Simulation summary

| compound | space group | case | theory | remark | result |
|---|---|---|---|---|---|
| zinc silicon nitride (ZnSiN<sub>2</sub>) | #160 | - | DFT (r2SCAN) | without LO-TO splitting | highest Γ-point phonon frequency 1025 1/cm |
| ZrTa2NbN4 | P3m1 | - | SCAN | doubtful: it includes the strain energy of another functional's geometry | ΔE<sub>f</sub> -0.99 eV atom⁻¹ |
| ZrSiC2 | R3m | +3% biaxial strain in the (0001) plane | PBE0 | - | calculated lowest direct band-gap energy E<sub>dir</sub> 2.612 eV |
| Cs<sub>2</sub>ClBr | #123 | - | PET-OMAD-S (machine-learned potential) | without LO-TO splitting | highest Γ-point phonon frequency 119 1/cm |
| HfTi3N4 | Cmmm | +3% biaxial strain in the (100) plane | PET-OMat-S (machine-learned potential) | - | total energy per atom referenced to zero strain 27.30 meV atom⁻¹; average in-plane stress (tensile positive) 14.07 GPa |
| CsRbZrCl<sub>6</sub> | #216 | under uniaxial strain of +1.6% in the [110] direction | DFT (PBE) | - | volume 33.4 Å^3/atom |
| shandite Ni<sub>3</sub>Pb<sub>2</sub>S<sub>2</sub> | - | under biaxial strain of -1% in the (0001) plane | TPSS | - | calculated band-gap energy 0.00 eV |
| Ti<sub>3</sub>Ta<sub>3</sub>C<sub>4</sub>Si<sub>2</sub> | #156 | under biaxial strain of +1.6% in the (0001) plane | DFT (PBE) | - | average DOS within approximately ±0.4 eV of the Fermi level 0.379 states/eV per atom; total energy per atom referenced to zero strain 6.729 meV atom⁻¹; average in-plane stress (tensile positive) 5.343 GPa |